[DFT (PBEsol)] Cd1 O2 Zn1 (space group Pmn2_1), Cu atom occupying a Zn lattice site, substitution level 1/8: a = 3.410 angstrom, lattice constant b = 6.026 angstrom, c-axis lattice parameter = 5.303 angstrom, average bond length at the dopant site (4 nearest neighbors) = 1.970 angstrom, relative change in mean atomic volume = -0.301 %
[DFT (PBE)] Al2 Ga1 Sb3 (space group P3m1), Zn atom occupying an Al lattice site (site 1 of 2), dopant: Zn, 12.5%: a = 4.389 angstrom, c-axis lattice parameter = 10.80 angstrom, average bond length at the dopant site (4 nearest neighbors) = 2.654 angstrom, relative change in mean atomic volume = -0.501 %
[PBE+D3(BJ)] S2 Se2 Ta1 W1 (space group P3m1): a = 3.290 angstrom, c-axis lattice parameter = 12.38 angstrom
[DFT (PBEsol)] Bi1 Ga1 In2 Sb2 (space group Imm2): a = 4.558 angstrom, lattice constant b = 4.578 angstrom, c-axis lattice parameter = 19.20 angstrom, crystallographic density Dx = 6.231 g cm⁻³, average nearest-neighbour interatomic distance = 2.761 angstrom, min. internuclear distance = 2.698 angstrom
[DFT (PBEsol)] Ca1 Cu2 Se4 Sn1 (space group I-4), Co atom occupying a Cu lattice site (site 1 of 2), substitution level 1/8: a = 5.848 angstrom, c-axis lattice parameter = 11.88 angstrom, average bond length at the dopant site (4 nearest neighbors) = 2.333 angstrom, relative change in mean atomic volume = 0.018 %
[DFT (PBE)] Al3 Ga2 In1 N6 (space group Cm): a = 11.92 angstrom, lattice constant b = 3.222 angstrom, c-axis lattice parameter = 7.658 angstrom
[DFT (PBE)] Ge3 Si2 Sn1 (space group P3m1): a = 4.088 angstrom, c-axis lattice parameter = 20.32 angstrom
[r2SCAN meta-GGA] Hg2ZnSe3 (space group C2), Al substituting for Zn, 25% Al: a = 6.674 angstrom, lattice constant b = 4.640 angstrom, c-axis lattice parameter = 9.966 angstrom, average bond length at the dopant site (4 nearest neighbors) = 2.437 angstrom, relative change in mean atomic volume = 0.038 %
[DFT (PBE)] O2 Zr1 (space group C2/m), Y atom occupying a Zr lattice site (site 2 of 2), dopant: Y, 12.5%: a = 13.48 angstrom, lattice constant b = 4.037 angstrom, c-axis lattice parameter = 7.127 angstrom, average bond length at the dopant site (6 nearest neighbors) = 2.263 angstrom, relative change in mean atomic volume = 2.437 %
[PBE+D3(BJ)] Bi1 Sb1 Te3 (space group R3m): a = 4.323 angstrom, c-axis lattice parameter = 29.96 angstrom, crystallographic density Dx = 7.332 g cm⁻³, average nearest-neighbour interatomic distance = 3.058 angstrom, mean interlayer d-spacing = 9.986 angstrom
[DFT (PBE)] Al1 Co1 (space group P4/mmm), In atom occupying an Al lattice site, biaxial ε∥ = -2% on (001), doping level 1/16: a = 2.794 angstrom, c-axis lattice parameter = 2.967 angstrom, average bond length at the dopant site (8 nearest neighbors) = 2.534 angstrom, relative change in mean atomic volume = 1.998 %
[DFT (PBE)] Ni1 Si1 V1 (space group P-62m), Sb atom occupying a Si lattice site (next to 6 Ni and 3 V), dopant: Sb, 11.1% (remark: not the ground state): a = 5.999 angstrom, c-axis lattice parameter = 3.672 angstrom, average bond length at the dopant site (9 nearest neighbors) = 2.541 angstrom, relative change in mean atomic volume = 3.312 %
[DFT (PBE)] A15 V3Ga, Hg atom occupying a Ga lattice site, dopant: Hg, 25%: a = 4.829 angstrom, average bond length at the dopant site (12 nearest neighbors) = 2.793 angstrom, relative change in mean atomic volume = 2.681 %
[DFT (PBE)] Cd3 S2 Se1 (space group P3m1): a = 4.259 angstrom, c-axis lattice parameter = 10.45 angstrom
[r2SCAN meta-GGA] Al1 As2 Ga1 (space group P1), S atom occupying an As lattice site (site 4 of 4), substitution level 1/16: a = 4.039 angstrom, lattice constant b = 6.917 angstrom, c-axis lattice parameter = 6.919 angstrom, average bond length at the dopant site (4 nearest neighbors) = 2.467 angstrom, relative change in mean atomic volume = -0.012 %
[DFT (PBEsol)] Li1 Na1 Nb2 O6 (space group R3), F atom occupying an O lattice site (site 2 of 2), dopant: F, 16.7%: a = 5.250 angstrom, c-axis lattice parameter = 15.07 angstrom, average nearest-neighbor distance at the doped site = 2.144 angstrom, relative change in mean atomic volume = 1.643 %
[r2SCAN meta-GGA] MgZnO2 (space group R3m): a = 3.225 angstrom, c-axis lattice parameter = 31.50 angstrom, crystallographic density Dx = 4.272 g cm⁻³, average nearest-neighbour interatomic distance = 1.969 angstrom, min. internuclear distance = 1.963 angstrom
[DFT (PBE)] C4 Nb1 Ti3 (space group R-3m), P atom occupying a C lattice site (next to 3 Nb and 3 Ti), dopant: P, 6.25%: a = 3.129 angstrom, c-axis lattice parameter = 30.54 angstrom, average bond length at the dopant site (6 nearest neighbors) = 2.362 angstrom, relative change in mean atomic volume = 3.038 %
[DFT (PBEsol)] Al1 N2 Sc1 (space group C2/m), S atom occupying a N lattice site (next to 3 Al and 3 Sc), substitution level 1/24: a = 10.11 angstrom, lattice constant b = 3.044 angstrom, c-axis lattice parameter = 5.302 angstrom, average bond length at the dopant site (6 nearest neighbors) = 2.352 angstrom, relative change in mean atomic volume = 2.352 %
[rev-vdW-DF2] Mo2 S1 Se2 Te1 (space group P3m1): a = 3.323 angstrom, c-axis lattice parameter = 13.12 angstrom
[DFT (PBE)] C14 HfOs2: a = 5.209 angstrom, c-axis lattice parameter = 8.571 angstrom, crystallographic density Dx = 18.44 g cm⁻³, average nearest-neighbour interatomic distance = 2.710 angstrom, min. internuclear distance = 2.509 angstrom [expt.: a = 5.184, c = 8.468 Å (C14)]
[DFT (PBE)] In4SiGe3O14 (space group R-3m), Al substituting for Ge, 1 in 6: a = 6.946 angstrom, c-axis lattice parameter = 16.80 angstrom, average bond length at the dopant site (6 nearest neighbors) = 1.924 angstrom, relative change in mean atomic volume = -0.090 %
[DFT (PBE)] Cd8 S4 Se3 Te1 (space group Pm), Cl atom occupying a Se lattice site (site 1 of 3), substitution level 1/6: a = 7.520 angstrom, lattice constant b = 4.341 angstrom, c-axis lattice parameter = 14.42 angstrom, average bond length at the dopant site (4 nearest neighbors) = 2.858 angstrom, relative change in mean atomic volume = 1.461 %
[r2SCAN meta-GGA] rock-salt SnTe: a = 6.376 angstrom, crystallographic density Dx = 6.312 g cm⁻³, average nearest-neighbour interatomic distance = 3.188 angstrom, min. internuclear distance = 3.188 angstrom [expt.: a = 6.298 Å (cubic), density = 6.45 g/cm³ (cubic)]